In2Ga2STe3 in R3m, neutral Te vacancy (next to 6 In), 32-atom cell; r²SCAN; average outward movement of the atoms coordinating the defect site: -0.304 Å; largest host-atom relaxation distance: 0.660 Å
CaBiBS4 in P-1, neutral vacant S site (Va_S) (site 1 of 3), calculated in a cell of 28 atoms; r2SCAN+D3(BJ); average outward movement of the atoms coordinating the defect site: -0.035 Å; largest host-atom relaxation distance: 0.886 Å
Hg3Zn5S5Se3 in P3m1, neutral vacant Hg site (Va_Hg) (site 3 of 3), calculated in a cell of 48 atoms; r²SCAN; average outward movement of the atoms coordinating the defect site: -0.359 Å; largest host-atom relaxation distance: 0.414 Å
MgRhCoSi in F-43m, neutral Co-on-Mg antisite, 32-atom cell; r²SCAN; average outward movement of the atoms coordinating the defect site: -0.055 Å; largest host-atom relaxation distance: 0.083 Å
Pb4S3Se in Cmmm, neutral Pb vacancy (site 2 of 4), 32-atom cell; r²SCAN; average outward movement of the atoms coordinating the defect site: 0.154 Å; largest host-atom relaxation distance: 0.188 Å
B2 W0.5Mo0.5 in Pm-3m, neutral vacant Mo site (Va_Mo), calculated in a cell of 32 atoms; r²SCAN; average outward movement of the atoms coordinating the defect site: -0.021 Å; largest host-atom relaxation distance: 0.027 Å
Mn4CuAl5 in P4/mmm, neutral Cu vacancy, 40-atom cell; r²SCAN; average outward movement of the atoms coordinating the defect site: -0.052 Å; largest host-atom relaxation distance: 0.090 Å
Ta7Mo in R-3m, neutral Ta-on-Mo antisite defect (Ta_Mo), calculated in a cell of 32 atoms; r²SCAN (remark: doubtful: the result may have an error that comes from the set-up or the analysis); average outward movement of the atoms coordinating the defect site: 0.048 Å
Pb3SnS3Se in Cm, neutral Pb-on-Sn antisite (next to 6 S), 48-atom cell; GGA-PBEsol; average outward movement of the atoms coordinating the defect site: 0.052 Å; largest host-atom relaxation distance: 0.058 Å
TiIr2Cu in P4/mmm, neutral vacant Ir site (Va_Ir), calculated in a cell of 32 atoms; r²SCAN; average outward movement of the atoms coordinating the defect site: -0.025 Å; largest host-atom relaxation distance: 0.071 Å
TaNb6MoC4 in P3m1, neutral Mo vacancy, 48-atom cell; r²SCAN; average outward movement of the atoms coordinating the defect site: 0.040 Å; largest host-atom relaxation distance: 0.095 Å
LaPdCuZn in R3m, neutral vacant Cu site (Va_Cu), calculated in a cell of 32 atoms; r²SCAN; average outward movement of the atoms coordinating the defect site: -0.002 Å; largest host-atom relaxation distance: 0.154 Å
InGa5N4As2 in Cm, neutral vacant N site (Va_N) (site 2 of 4), calculated in a cell of 36 atoms; r²SCAN; average outward movement of the atoms coordinating the defect site: -0.110 Å; largest host-atom relaxation distance: 0.229 Å
BaBe2N2 in I4/mcm, neutral vacant N site (Va_N), calculated in a cell of 30 atoms; r²SCAN; average outward movement of the atoms coordinating the defect site: 0.102 Å; largest host-atom relaxation distance: 0.121 Å
Cd3Zn4S7 in Cm, neutral vacant S site (Va_S) (site 4 of 7), calculated in a cell of 28 atoms; r²SCAN; average outward movement of the atoms coordinating the defect site: -0.281 Å; largest host-atom relaxation distance: 0.677 Å
PrCo2Si2 in I4/mmm, neutral vacant Co site (Va_Co), calculated in a cell of 25 atoms; GGA-PBEsol; average outward movement of the atoms coordinating the defect site: -0.256 Å; largest host-atom relaxation distance: 0.264 Å
ordered Mg0.375Cd0.625Te in Pm, neutral vacant Mg site (Va_Mg) (site 3 of 3), calculated in a cell of 32 atoms; r²SCAN; average outward movement of the atoms coordinating the defect site: 0.118 Å; largest host-atom relaxation distance: 0.360 Å
La2AgAu3Sn4 in P-4m2, neutral Ag-on-Sn antisite defect (Ag_Sn) (site 2 of 3), calculated in a cell of 30 atoms; r²SCAN; average outward movement of the atoms coordinating the defect site: 0.050 Å; largest host-atom relaxation distance: 0.143 Å
Mg14CuAl in P-6m2, neutral Mg vacancy (next to 2 Cu and 10 Mg), 48-atom cell; r²SCAN; average outward movement of the atoms coordinating the defect site: -0.044 Å; largest host-atom relaxation distance: 0.300 Å
VCrPd14 in P4/mmm, neutral Pd vacancy (site 4 of 5), 32-atom cell; GGA-PBEsol; average outward movement of the atoms coordinating the defect site: -0.064 Å; largest host-atom relaxation distance: 0.093 Å
SnZr2MoS8 in C2/m, neutral Sn-on-Zr antisite defect (Sn_Zr), calculated in a cell of 24 atoms; r²SCAN; average outward movement of the atoms coordinating the defect site: 0.011 Å; largest host-atom relaxation distance: 0.230 Å
BaPbZr2O6 in Cm, neutral vacant O site (Va_O) (site 3 of 4), calculated in a cell of 30 atoms; r²SCAN; average outward movement of the atoms coordinating the defect site: 0.162 Å; largest host-atom relaxation distance: 0.914 Å
Cd3Hg3SeTe5 in Pmm2, neutral Hg vacancy (site 3 of 3), 24-atom cell; GGA-PBEsol; average outward movement of the atoms coordinating the defect site: -0.270 Å; largest host-atom relaxation distance: 0.297 Å
Ru, neutral vacancy (Va_Ru), calculated in a cell of 36 atoms; r²SCAN; average outward movement of the atoms coordinating the defect site: -0.002 Å; largest host-atom relaxation distance: 0.026 Å
In2Ga2SnO8 in C2/m, neutral vacant O site (Va_O) (next to 1 In and 2 Sn), calculated in a cell of 39 atoms; r²SCAN; average outward movement of the atoms coordinating the defect site: -0.259 Å; largest host-atom relaxation distance: 1.314 Å
TiPt3Si6 in P3m1, neutral vacant Pt site (Va_Pt) (site 1 of 3), calculated in a cell of 30 atoms; r²SCAN; average outward movement of the atoms coordinating the defect site: -0.126 Å; largest host-atom relaxation distance: 0.659 Å
Ga6Al2As7Sb in Pmm2, neutral vacant Ga site (Va_Ga) (site 3 of 3), calculated in a cell of 32 atoms; r²SCAN; average outward movement of the atoms coordinating the defect site: -0.278 Å; largest host-atom relaxation distance: 0.647 Å
TiV2Ru in F-43m, neutral vanadium-on-Ti antisite defect, calculated in a cell of 32 atoms; r²SCAN; average outward movement of the atoms coordinating the defect site: -0.033 Å; largest host-atom relaxation distance: 0.046 Å
LiNbIrAl in F-43m, neutral Ir-on-Al antisite, 32-atom cell; r²SCAN; average outward movement of the atoms coordinating the defect site: 0.036 Å; largest host-atom relaxation distance: 0.070 Å
TaWS4 in R3m, neutral vacant Ta site (Va_Ta), calculated in a cell of 24 atoms; r2SCAN+D3(BJ); average outward movement of the atoms coordinating the defect site: 0.035 Å; largest host-atom relaxation distance: 0.079 Å
Hf2Ti2GeSi7 in C2, neutral vacant Si site (Va_Si) (next to 3 Hf, 5 Si and 2 Ti), calculated in a cell of 24 atoms; r²SCAN; average outward movement of the atoms coordinating the defect site: -0.009 Å; largest host-atom relaxation distance: 0.072 Å
Pt5Cu4 in P1, neutral vacant Cu site (Va_Cu) (site 2 of 4), calculated in a cell of 36 atoms; r²SCAN; average outward movement of the atoms coordinating the defect site: -0.018 Å; largest host-atom relaxation distance: 0.041 Å